Formula & Space group & Case & Functional & Remark & Result \\
\hline
orthorhombic Al$_{2}$As$_{3}$Ga$_{2}$P & #42 & (001) biaxial strain, ε$_{∥}$ = +1.5%, ε$_{⊥}$ = 0 & r2SCAN+D4 & without LO-TO splitting & ω$_{max}$(Γ) 405 1/cm \\
AlAs & - & (111) biaxial strain, ε = -1% & r2SCAN+D4 & - & elastic strain energy 2.526 meV atom⁻¹; average in-plane stress (tensile positive) -1.811 GPa \\
Pt2AgAu5 & I4/mmm & -2% uniaxial strain along [110] & PET-OMAD-S (machine-learned potential) & without LO-TO splitting & ω$_{max}$(Γ) 179 1/cm \\
LaOsSi3 & I4mm & -3% biaxial strain in the (001) plane, other dimensions held & WC & - & electronic density of states near the Fermi level (within about 0.2 eV) 0.367 states/eV per atom \\